Computed values

beta-Si3N4, nearest-neighbor Ge_Si–Ge_Si pair, spin-polarized, total moment 0 μB at charge state 0 and 1 μB at charge state -1 by hybrid DFT (HSE06) (remark: one charge is never the lowest (negative U); the pair isn't bound at some charges; such values missed their lab check) => Franck–Condon shift dFC in charge state 0, from the geometry of charge state -1 1.70 eV, HR factor, q = 0, starting at the q = -1 geometry 37, energy of the effective phonon mode at charge 0, 1D configuration coordinate for the 0/-1 transition 42 meV, energy of the effective phonon mode at charge -1, 1D configuration coordinate for the 0/-1 transition 40 meV, emission linewidth at 0 K for hole capture by the -1 charge state 0.69 eV
wurtzite AlN in P63mc, nearest-neighbor Zr_Al–Mg_Al pair, charge -1, spin 1/2, about Cs symmetry, nucleus: Zr with 5 N at 1.99 to 2.73 Å, part of the defect and with the most spin by PBEsol on HSE06 geometries => site spin magnetisation (Voronoi-cell integration) 0.539 electrons